Computed values

According to PET-OMat-S (machine-learned potential), NbIr (P4/mmm) has a shear modulus (VRH average) of 94.20 GPa, a Young's modulus E in the Hill approximation of 250.7 GPa, a single-crystal elastic constant C11 of 402.1 GPa, a single-crystal elastic constant C12 of 133.2 GPa, a single-crystal elastic constant C13 of 186.3 GPa and a single-crystal elastic constant C33 of 408.8 GPa. Experimentally, it has a Young's modulus of 268 GPa (L1_0).

At the SevenNet-l3i5 (machine-learned potential) level, ScMnSi (P4/nmm) shows a shear modulus (VRH average) of 28.23 GPa, a Young's modulus E in the Hill approximation of 77.94 GPa, a single-crystal elastic constant C11 of 111.1 GPa, a single-crystal elastic constant C12 of 100.9 GPa, a single-crystal elastic constant C13 of 94.42 GPa and a single-crystal elastic constant C33 of 207.1 GPa.

At the GGA-PBEsol level, Na2SrO2 (P-3m1, no. 164) shows a shear modulus (VRH average) of 42.17 GPa, a Young's modulus E in the Hill approximation of 104.2 GPa, a single-crystal elastic constant C11 of 127.5 GPa, a single-crystal elastic constant C12 of 41.76 GPa and a single-crystal elastic constant C13 of 41.03 GPa.

At the DFT-LDA level, thallium hexafluoroantimonate (R-3m, no. 166) (started as C2/m) shows a shear modulus (VRH average) of 11.18 GPa, a Young's modulus E in the Hill approximation of 30.45 GPa, a single-crystal elastic constant C11 of 65.78 GPa, a single-crystal elastic constant C12 of 30.52 GPa and a single-crystal elastic constant C13 of 17.47 GPa.

At the GGA-PBEsol level, NaAuSe (P6_3/mmc, no. 194) shows a shear modulus (VRH average) of 11.41 GPa, a Young's modulus E in the Hill approximation of 31.36 GPa, a single-crystal elastic constant C11 of 110.1 GPa, a single-crystal elastic constant C12 of 93.18 GPa, a single-crystal elastic constant C13 of 14.92 GPa and a single-crystal elastic constant C33 of 30.72 GPa.

At the DFT-LDA level, In3GaAs2Sb2 (Pmm2) shows a shear modulus (VRH average) of 25.52 GPa, a Young's modulus E in the Hill approximation of 66.16 GPa, a VRH Poisson's ratio of 0.296, a Vickers hardness HV from an empirical formula of 3.854 GPa, a longitudinal sound speed in the polycrystalline material of 3.918 km/s and a speed of sound (shear waves, polycrystal) of 2.108 km/s.

At the r2SCAN meta-GGA level, Pd4AuNiSn4 (Pm, no. 6) shows a shear modulus (VRH average) of 31.63 GPa, a Young's modulus E in the Hill approximation of 87.34 GPa, a VRH Poisson's ratio of 0.381, a longitudinal sound speed in the polycrystalline material of 3.998 km/s, a speed of sound (shear waves, polycrystal) of 1.754 km/s and an elastic Debye temperature θD of 222.2 K.

According to GGA-PBEsol, ordered InP0.2Sb0.8 (I-4, no. 82) (at 3 GPa) has a shear modulus (VRH average) of 22.24 GPa, a Young's modulus E in the Hill approximation of 59.38 GPa, a single-crystal elastic constant C11 of 84.51 GPa, a single-crystal elastic constant C12 of 44.50 GPa, a single-crystal elastic constant C13 of 50.41 GPa and a single-crystal elastic constant C33 of 79.43 GPa.